Simulation summary

B at the Σ7 (111) twist grain boundary in fcc Cu (one solute atom per 1.16 nm²) was studied in PBEsol (remark: the same calculation in r2SCAN missed its lab check), where its min E_seg vs. interstitial solute in bulk Cu (E_seg < 0: segregation favored) equals -0.61 eV.